First-principles data

carbon-depositing step CCHCHC(C)CHC* → CCHCHCCHC* + C* on the (0001) face of ruthenium by harmonic transition-state theory on r2SCAN+rVV10//rev-vdW-DF2 (remark: the same calculation in rev-vdW-DF2 missed its lab check on barriers) => log10(k_f/s⁻¹) at 200 °C 2.4, log10(k_f/s⁻¹) at 300 °C 4.3, log10(k_f/s⁻¹) at 400 °C 5.7, log10 of the reverse rate constant in s⁻¹ at 300 °C, per site at unit coverages 1.3